Calculated properties

Crystal, Space group, Method, Result
YRuO4(O2)Cl, P-1, r2SCAN+rVV10, density 3.62 g cm⁻³; formation energy with respect to competing phases 109 meV atom⁻¹; energy of cohesion 4.77 eV per atom
ErZrSbO5, P2/c, r²SCAN, density 6.79 g cm⁻³; formation energy with respect to competing phases 27 meV atom⁻¹
Mn2Al5, P4/mbm, r²SCAN, density 3.88 g cm⁻³; formation energy with respect to competing phases 58 meV atom⁻¹; energy of cohesion 3.67 eV per atom; DOS at the Fermi level 0.26 per eV per atom
Th11Os14Ta4B2O20, I4/mmm, r²SCAN, density 13.81 g cm⁻³; formation energy with respect to competing phases 47 meV atom⁻¹; energy of cohesion 8.04 eV per atom; DOS at the Fermi level 0.29 per eV per atom
Hf2Ti2Mn6BeSi, P-3m1, r²SCAN, density 7.77 g cm⁻³; energy of cohesion 4.41 eV per atom; DOS at the Fermi level 0.792 per eV per atom
niobium oxide phosphate (NbPO5), C2/c, r²SCAN, density 4.09 g cm⁻³; energy of cohesion 5.90 eV per atom
Co2Sn2Ge, P-4c2, r²SCAN, density 8.59 g cm⁻³; formation energy with respect to competing phases 241 meV atom⁻¹; energy of cohesion 3.77 eV per atom; DOS at the Fermi level 0.30 per eV per atom
YHfSi, P4/nmm, r²SCAN, density 7.29 g cm⁻³; energy of cohesion 5.73 eV per atom; DOS at the Fermi level 0.588 per eV per atom
BiCoGaO6, P321, r2SCAN+U+rVV10, density 7.62 g cm⁻³
NbSbSe4, P2/m, r2SCAN+rVV10, density 5.79 g cm⁻³; energy of cohesion 3.99 eV per atom; DOS at the Fermi level 0.21 per eV per atom
SmCr2Si2, I4/mmm, r²SCAN, density 5.89 g cm⁻³; DOS at the Fermi level 0.418 per eV per atom
Mn3FeIr2, Amm2, r²SCAN, density 12.33 g cm⁻³; formation energy with respect to competing phases 50 meV atom⁻¹; energy of cohesion 5.08 eV per atom; DOS at the Fermi level 0.37 per eV per atom
FeSi3P5, P63/mmc, r2SCAN+rVV10, density 3.28 g cm⁻³; formation energy with respect to competing phases 176 meV atom⁻¹; energy of cohesion 4.23 eV per atom; DOS at the Fermi level 0.36 per eV per atom
Co5Si3, I4/mcm, r²SCAN, density 7.25 g cm⁻³; formation energy with respect to competing phases 68 meV atom⁻¹; energy of cohesion 5.00 eV per atom; DOS at the Fermi level 0.31 per eV per atom
Sr2Lu2O5, P21/m, r²SCAN, density 7.55 g cm⁻³; formation energy with respect to competing phases 53 meV atom⁻¹; energy of cohesion 6.37 eV per atom
ScNiZn3Bi4, P63/mmc, r2SCAN+rVV10, density 9.42 g cm⁻³; formation energy with respect to competing phases 229 meV atom⁻¹; energy of cohesion 2.76 eV per atom; DOS at the Fermi level 0.38 per eV per atom
Hg2Zn3O5, P21, r2SCAN+rVV10, density 8.56 g cm⁻³; formation energy with respect to competing phases 21 meV atom⁻¹; energy of cohesion 3.24 eV per atom
MoMn7As6, Cm, r2SCAN+rVV10, density 6.69 g cm⁻³; energy of cohesion 3.86 eV per atom; DOS at the Fermi level 0.40 per eV per atom
SrGePN3, Cmc21, r²SCAN, density 4.28 g cm⁻³; formation energy with respect to competing phases 89 meV atom⁻¹; energy of cohesion 4.69 eV per atom; DOS at the Fermi level 0.02 per eV per atom
Sc4Ni2In3Si, Amm2, r²SCAN, density 5.85 g cm⁻³; formation energy with respect to competing phases 51 meV atom⁻¹; energy of cohesion 4.35 eV per atom; DOS at the Fermi level 0.51 per eV per atom
SiTe2Se2, P31, r2SCAN+rVV10, density 4.26 g cm⁻³; formation energy with respect to competing phases 71 meV atom⁻¹; energy of cohesion 3.28 eV per atom
Y2Ge, Amm2, r²SCAN, density 5.19 g cm⁻³; formation energy with respect to competing phases 76 meV atom⁻¹; energy of cohesion 4.79 eV per atom; DOS at the Fermi level 0.45 per eV per atom
FeZrO4, P21/c, r2SCAN+U, density 5.15 g cm⁻³; formation energy with respect to competing phases 192 meV atom⁻¹
La2FeMoO6, P21/c, HSE, density 6.85 g cm⁻³